Simulation summary

We ran r2SCAN+rVV10 on a surface Hf atom (bonded to 6 O, and to F of the adsorbate; 1.2 Å below the adsorbate-free surface's top heavy atom) beside intact adsorbed SF6 on bare monoclinic-phase HfO2 (-111) substrate (adsorbate coverage of 0.76 per nm²) and found that its shortest bond length Hf-O is 2.01 Å, its longest bond length Hf-O is 2.23 Å and its bond length Hf-F (to the adsorbate) is 2.63 Å.
When a Hf atom (in H5HfO3Si; bonded to 3 O, and to 2 O of the surface) of the adsorbed product of the step Hf-O-H* + SiH3(NiPr2) → Hf-O-SiH3* + HNiPr2 (earlier: HfCl4 binds at O-H and loses Cl as HCl, then H2O replaces the grafted group's Cl with OH, releasing HCl (three times)) on α-cristobalite SiO2(101) with 4.9 single silanols per nm² (coverage 0.61 per nm²) is calculated with r2SCAN+rVV10 (remark: the product may have lower forms), the shortest bond length Hf-O is 1.92 Å, the longest bond length Hf-O is 2.02 Å, the shortest bond length Hf-O (to the surface) is 1.94 Å, the longest bond length Hf-O (to the surface) is 2.35 Å and the height above the adsorbate-free surface's top heavy atom is 1.2 Å.